{"formula": "In3GaN4", "sg": "Cm", "case": "(010) surface, 8.6 Å film", "xc": "PBEsol", "surface energy [J/m²]": 1.44}
{"formula": "Cd2SnO4", "sg": "Pbam, #55", "case": "(010) facet, 5.0 Å film", "xc": "PBEsol", "surface energy [J/m²]": 0.93}
{"formula": "β-MoSi2", "sg": "P6222", "case": "(0001) surface, 8.8 Å film", "xc": "PBEsol", "surface energy [J/m²]": 2.31}
{"formula": "alpha-cristobalite-like CO2", "case": "(001) facet, 5.6 Å film", "xc": "PBEsol", "surface energy [J/m²]": -0.46}